[HISS] interstitial molecular O2 in amorphous In-Ga-Zn-O with In:Ga:Zn of 1:1:4, at a site beside a void where it rests at charge 0 as a triplet O2 molecule, with O bonded to Zn at 2.48 Å, and O bonded to no metal (remark: a learned potential made the glass; not checked against measurements, and a related check on crystals missed; one site in one model): U_eff = 0.07 eV
[PBE0-D3(BJ)/SMD//B3LYP-D4 with 12 explicit outer waters] the aqueous equilibrium [MoO2(C6H5O2)(OH)(H2O)] ⇌ [MoO2(C6H4O2)(OH)(H2O)]⁻ + H⁺, ligand, in any protonation state: catecholate (remark: the same calculation in ωB97M-V/SMD missed its lab check; the method's mean absolute error on like measurements is 2.2 log units): pK_a at 25 °C = 5.5
[PBE0-D3(BJ)//ωB97X-D3(BJ)] the gas-phase ion-pair formation e⁻ + SiHMeCl2 → SiHMeCl⁺ + Cl⁻ + e⁻ (remark: not checked against measurements): reaction threshold energy from thermochemistry at 0 K = 8.52 eV
[rev-vdW-DF2 on r2SCAN+rVV10 geometries] SiO2 in the amorphous state, one HCl molecule, at one cell's lowest site, centred 3.03 Å from the nearest atom of the undisturbed glass, closest contact H to O 1.90 Å (remark: not checked against measurements; a learned potential made the glass): solution energy (relative to the free gas, negative if bound) = -0.37 eV
[r2SCAN+rVV10] hydroxylated monoclinic ZrO2(-111), with 4.5 bridging OH per nm², etch step *Zr + *OH + HBr(g) → *Zr-Br + H2O(g) (HBr turning OH into H2O), 1.33 nm² cell: zero-point contribution to the reaction energy with reactants and products both at infinite separation = 0.05 eV
[hybrid DFT (HSE06)] a Ga vacancy with added H near the interface of amorphous Al2O3 on amorphous InGa3Zn2O8, 2.2 Å into the amorphous InGa3Zn2O8 from interface 1 (remark: one site in one model; the defect moves or rebonds away from this site; not checked against measurements): binding energy versus interstitial H 5.5 Å into amorphous InGa3Zn2O8, positive if bound, n-type limit with EF at the a-InGa3Zn2O8 CBM = 0.71 eV
[r2SCAN on r2SCAN+rVV10 geometries] uncovered (111) face of iridium, C atom (bonded to H and 2 C, and to Ir of the surface) of intact adsorbed hexafluoroacetylacetone (enol), coverage 0.98 per nm²: ground-state Bader charge of C = -0.06 e, Bader charge on C in the core-hole state, including the charge of the hole = -1.11 e, number of electrons gained by the adsorbate on core-hole formation from Bader analysis, which overestimates the charge transfer = 0.86
[ωB97X-D3(BJ)] TS of the ligand exchange MoCl5(g) + SiH(CH3)3(g) → MoHCl4(g) + SiCl(CH3)3(g), doublet path: r_Si–Cl (forming bond) = 2.61 Å, Mayer bond index for the forming Si-Cl bond = 0.37
[DFT (LDA)] B1 MgO with 4 substitutional Be on the Mg sublattice per 16-formula-unit supercell, one quasi-random cell, stress-free, space group P1, pseudocubic axes a ≤ b ≤ c (remark: not checked against measurements; includes local shifts around the defects): avg. Mg polar shift ∥ a = 0.043 Å, mean Mg polar displacement ⟨ub⟩ = 0.047 Å, average c-axis polar displacement of magnesium atoms = 0.068 Å, P_ion (formal charges) = 49.7 μC/cm2
[CCSD(T)//PBE0-D3(BJ)] gas-phase reaction GaCl2(NiPr2) → GaHCl2 + iPrN=CMe2 (remark: not checked against measurements): ΔH(298 K) of reaction = 112.5 kJ mol⁻¹
[HSE06 on r2SCAN geometries] amorphous InGaZnO4 with a low mass density of 5.53 g cm⁻³, O atom (bonded to 1 In, 1 Ga and 1 Zn; 3.50 Å from the defect) at interstitial H (charge +1; as a hydroxyl; nearest metals Ga at 2.3 Å, In at 2.8 Å, In at 2.9 Å, In at 3.2 Å and In at 3.3 Å) (remark: such values missed their lab check; a learned potential made the glass): NQCC C_Q for ¹⁷O = 5.96 MHz
[hybrid DFT (HSE06)] oxygen vacancy near the interface of germanium (001) with Al2O3, 0.4 Å into the amorphous Al2O3 from interface 1, the upper (001) face of Ge against Al2O3, total charge 0, reaction: among the atoms of the O vacancy + H2, a step that breaks Ge-H, Ge-H and Al-O and forms Ge-H, Ge-H, Ge-O, O-Al, Al-O and Al-H (remark: one path at one site in one model; a more direct path may be much lower; not checked against measurements): relative energy of the transition state (zero: separated neutral site and H2 gas molecule) = 1.86 eV
[DFT-PBEsol] Σ35 (513)[11-2] symmetric tilt grain boundary in bcc Mo (remark: the same calculation in r2SCAN missed its lab check): grain boundary energy = 2.215 J m⁻²
[DFT (r2SCAN)] regular Ga–O bond near the interface between amorphous InGaZn4O7 and amorphous HfO2 on top of it, 2.1 Å into the amorphous InGaZn4O7 from interface 1, total charge 0, reaction: Ga-O + H2 → Ga-H + H-O (remark: one path at one site in one model; the products have a lower arrangement; not checked against measurements): FS energy referenced to the separated reactants, neutral site and gas-phase H2 = 1.03 eV
[PBE0-D3(BJ)/SMD//B3LYP-D4] aqueous-phase scission of the Si-C linkage by F⁻ in the Si(OH)3-CH3 cluster representing a low-κ organosilicate dielectric, 3 further explicit waters, etchant at 1 mol/L, associative path (remark: this method missed its lab check): complexation free energy at 25 °C (reactant complex minus separated reactants) = 2.6 kJ mol⁻¹, ΔG of TS1 for Si-F bond formation at 25 °C with respect to the separate reactants = 61.4 kJ mol⁻¹, ΔG(INT) vs. separated reactants (adduct, 25 °C) = 53.6 kJ mol⁻¹, free energy of the second transition state (Si–C bond breaking and hydrogen transfer) relative to the isolated reactants at 25 °C = 156.2 kJ mol⁻¹, Gibbs free energy of the product complex relative to the separated reactants at 25 °C = -57.6 kJ mol⁻¹
[DFT (r2SCAN)] In-Ga-Zn oxide (amorphous, 3:1:1 metal atomic ratio), In atom (bonded to 6 O; 3.24 Å from the defect) at an O vacancy holding one H (charge -1; as H on metal; the missing O was bonded to 3 In; nearest metals In at 1.8 Å, In at 1.9 Å, In at 2.1 Å, Ga at 3.5 Å and In at 3.7 Å) (remark: such values missed their lab check, which had only other elements; a learned potential made the glass; it may ionize in a larger cell; metals trap two of the electrons, and in HSE06 such forms are almost never as stable as charge +1): ¹¹⁵In quadrupole coupling C_Q (eQV_zz/h) = -165 MHz, asymmetry parameter of the nuclear quadrupole interaction = 0.80